Calculated properties

TiAg2 [P4/nmm] / PBEsol / density of states within about 0.2 eV of the Fermi level: 0.536 states/eV per atom / Drude plasma energy (mean over directions): 4.937 eV / Drude plasma energy (in the basal plane): 4.944 eV / Drude plasma energy (along c): 4.922 eV / resistivity times mean free path, ρλ (mean over directions): 12.21 10⁻¹⁶ Ω m² / resistivity times mean free path, ρλ (in the basal plane): 13.70 10⁻¹⁶ Ω m²
YInAl2N4 [I-4] / PBEsol / energy of formation: -1.1 eV per atom
TaRuCoMg [F-43m] / r2SCAN+rVV10 / volume: 14 Å³ per atom
calcite-type gallium borate / LDA / energy of formation: -2.5 eV per atom